First-principles data

According to DD-PBE0, an O vacancy holding one H in amorphous Ga-Zn oxide (Ga:Zn = 1:5) (EF = EC, 21 sampled sites capable of trapping electrons) (remark: a learned potential made the glass; not checked against measurements) has a percentage of sites whose stable charge state is -1 of 19 %.